{"compound": "clean (100)-oriented TiN surface", "system": "surface Ti atom (bonded to 5 N, and to N of the adsorbate; 0.1 Å below the adsorbate-free surface's top heavy atom) beside intact adsorbed trimethyl(pyrrolidino)silane, surface coverage 0.86 nm⁻²", "method": "PBEsol ΔSCF on r2SCAN+rVV10 geometries", "remark": "its lab check passed, but had no case like this; its calibration, in a metal, may not carry over", "Ti 2p3/2 core-level binding energy relative to E_F (calibrated against one experimental peak) [eV]": 454.90}
{"compound": "Si substituting for Mo at the coincidence interface of tetragonal MoSi2(110) with N-terminated wurtzite AlN(000-1)", "system": "interface area per antisite atom 0.71 nm², commensurate at 4:9 surface cells, 0.1° twist, AlN strains -2.8% / -3.1%", "method": "RPBE", "remark": "the same calculation in r2SCAN missed its lab check; an idealized interface, with no sites tried inside the AlN; the conductor would break within itself first; the fracture surfaces are metastable", "antisite-induced change in W_sep per atom, Rice–Wang thermodynamic model, antisite on the MoSi2 fracture surface (negative if embrittling) [eV]": -1.85}
{"compound": "the gas-phase silylation NbBr5 + Si2H6 → Nb(SiH3)Br4 + SiH3Br", "method": "PW6B95-D3(BJ) on a saddle from the learned potential OrbMol-v2", "remark": "not checked against measurements; DFT didn't confirm this saddle", "singlet transition-state energy without ZPE relative to the free reactants [kJ mol⁻¹]": 91.8}
{"compound": "gaseous ZnMe2(NMe3)", "system": "name: dimethyl(trimethylamine)zinc", "method": "B2GP-PLYP-D3(BJ)//ωB97X-D3(BJ)", "remark": "not checked against measurements", "vertical ionization potential [eV]": 8.42, "ionization energy (adiabatic) [eV]": 7.42}